Simulation summary

| Formula | Space group | Theory | Remark | Result |
|---|---|---|---|---|
| cubic Rb4SnS4 | P-43m | PET-MAD-S 1.6 (machine-learned potential) | without LO-TO splitting | top optical phonon 326 cm⁻¹ |
| monoclinic ordered WSe1.25Te0.75 | Cm | GGA-PBEsol | - | theoretical smallest direct gap 0.891 eV |
| orthorhombic Hf3Ru2CoAs3 | Amm2 | MACE-MPA-0 (machine-learned potential) | without LO-TO splitting | top optical phonon 249 cm⁻¹ |
| L10 MnPd | - | WC | - | net moment 0.00 μB per atom |